Simulation summary

1. L12 TiCo3 in Pm-3m: PBEsol+DMFT maximum PM-phase persistent d-shell moment 0.310 Bohr magnetons, largest instantaneous d-electron local moment 1.459 Bohr magnetons
2. Cd2MgSSe2 in No. 156, Bi-on-Se substitution (next to 3 Cd and 3 Mg), 1 in 18: PET-OMat-S (machine-learned potential) energy of substitution 2.77 eV